formula, space group, case, functional, remark, result
ordered Hf0.5Ti0.5O2, P21, "neutral oxygen vacancy (V_O) (site 4 of 4), 24-atom cell, from the pure elements", PBEsol, -, formation energy 5.60 eV
Au5CuSn6 (10-10), P-3m1, 7.5 Å film, vdW-DF-C09, -, density of states within about 0.2 eV of the Fermi level 0.553 states/eV per atom
Bi8O8Te3Se, C2/m, -, PBEsol, -, formation energy -0.96 eV per atom
In3Al2GaZn3O12, Cm, -, PBEsol, doubtful, hole mass (harmonic mean over directions) 1.447 m_e
calcium pernitride (100), I4/mmm, 5.4 Å film, PBE+D3, -, work function 2.62 eV
wurtzite magnesium telluride (11-20), -, 20.5 Å film, r²SCAN, -, ionization energy 6.20 eV
MgInAlO4, R3m, -, PBE, -, lattice constant a 3.316 Å; lattice constant c 25.41 Å
Bi4Sb2Te9, P-1, "scandium on the antimony site (Sc_Sb), 1 in 4", PET-MAD-S 1.6 (machine-learned potential), doubtful: it includes the strain energy of another functional's geometry, substitution energy -3.08 eV
yttrium monobromide, P-3m1, "sheet, 2 layers", r2SCAN+D3(BJ), -, mean distance to the nearest neighbour 2.910 Å; height between the outermost atoms 16.76 Å; mean spacing of the layers 10.00 Å
coesite (silicon(IV) oxide), C2/c, "aluminum on the silicon site (Al_Si) (site 2 of 2), 1 in 8", PBEsol, -, substitution energy 2.44 eV
AlGaHfMoO8, Cm, -, PET-OMat-S+D3(BJ) (machine-learned potential), -, volume 12.4 Å³ per atom
FeCo2Se4, C2/m, -, PET-OMat-S (machine-learned potential), -, formation energy -0.26 eV per atom